crystal & system & theory & remark & (-1/-2) charge transition level above the VBM of 4H-SiC [eV] & (-2/-3) charge transition level above the VBM of 4H-SiC [eV] \\
\hline
Si vacancy near the interface of SiO2 on 4H-SiC(11-20) & in 4H-SiC, d = 6.8 Å from interface 2, site CN = 4 (C) & HISS & one site in one model; the same calculation in HSE06 missed its lab check & 2.86 & 3.18 \\